- MnCr2TeO8 (space group Cmmm, No. 65): MACE-MPA-0 (machine-learned potential) (remark: not the ground state) lowest zone-center optical phonon frequency (negative if imaginary) 92.82 cm^-1
- YNiAu (space group P2_1/c, No. 14): GGA-PBEsol lowest zone-center optical phonon frequency (negative if imaginary) 64.34 cm^-1
- Ca2HgI4 (space group R-3m, No. 166): LDA lowest zone-center optical phonon frequency (negative if imaginary) 19.54 cm^-1
- Y3PdZn2 (space group P4/mmm, No. 123): GGA-PBEsol lowest zone-center optical phonon frequency (negative if imaginary) 72.93 cm^-1
- Al5P2As3 (space group C2): PET-MAD-S 1.6 (machine-learned potential) lowest zone-center optical phonon frequency (negative if imaginary) 126.5 cm^-1
- CoRhAs2 (space group P2_1/m, No. 11): PET-OMat-S (machine-learned potential) lowest zone-center optical phonon frequency (negative if imaginary) 99.52 cm^-1
- La4CuZn (space group P4/mmm, No. 123): GGA-PBEsol lowest zone-center optical phonon frequency (negative if imaginary) 35.80 cm^-1
- ordered In0.8Ga0.2Te0.8Se0.2 (space group Imm2, No. 44): GGA-PBEsol lowest zone-center optical phonon frequency (negative if imaginary) 23.94 cm^-1
- BaLaNO (space group R3m, No. 160): GGA-PBEsol lowest zone-center optical phonon frequency (negative if imaginary) 52.32 cm^-1
- TaWCo4 (space group P-3m1, No. 164): GGA-PBEsol lowest zone-center optical phonon frequency (negative if imaginary) 46.46 cm^-1
- Zr4CSb2As (space group P-3m1, No. 164): GGA-PBEsol lowest zone-center optical phonon frequency (negative if imaginary) 87.18 cm^-1
- Zr2CrZn (space group P4/mmm): PET-OMat-S (machine-learned potential) lowest zone-center optical phonon frequency (negative if imaginary) 99.35 cm^-1
- BaCa4Te5 (space group C2/m): PET-OMat-S (machine-learned potential) lowest zone-center optical phonon frequency (negative if imaginary) 51.25 cm^-1
- Zr2Ni2Ag (space group P4/mbm): PET-OMat-S (machine-learned potential) lowest zone-center optical phonon frequency (negative if imaginary) 74.17 cm^-1
- YNiSiN (space group P4/nmm, No. 129): GGA-PBEsol lowest zone-center optical phonon frequency (negative if imaginary) 139.4 cm^-1
- NbPdTe2 (space group P2_1/c, No. 14): rVV10 lowest zone-center optical phonon frequency (negative if imaginary) 47.06 cm^-1
- Pb4SnSSe4 (space group I4/m, No. 87): GGA-PBEsol lowest zone-center optical phonon frequency (negative if imaginary) -88.63 cm^-1
- CoPdNi5 (space group R3m, No. 160): PET-OMat-S (machine-learned potential) lowest zone-center optical phonon frequency (negative if imaginary) 57.27 cm^-1
- Fe2PtNi (space group I4/mmm, No. 139): PET-OMat-S (machine-learned potential) lowest zone-center optical phonon frequency (negative if imaginary) 136.2 cm^-1
- Sc5Co4Pd (space group P4/mmm, No. 123): MACE-MPA-0 (machine-learned potential) lowest zone-center optical phonon frequency (negative if imaginary) 54.97 cm^-1
- cesium copper tribromide (space group I4/mmm, No. 139): GGA-PBEsol lowest zone-center optical phonon frequency (negative if imaginary) 43.01 cm^-1
- Na2TiTeO6 (space group R-3, No. 148): GGA-PBEsol lowest zone-center optical phonon frequency (negative if imaginary) 74.41 cm^-1
- GdRuO4 (space group P2_1/c, No. 14): SevenNet-l3i5 (machine-learned potential) (remark: not the ground state) lowest zone-center optical phonon frequency (negative if imaginary) 42.07 cm^-1
- KNaCdSnS4 (space group I-4): GGA-PBEsol lowest zone-center optical phonon frequency (negative if imaginary) 68.99 cm^-1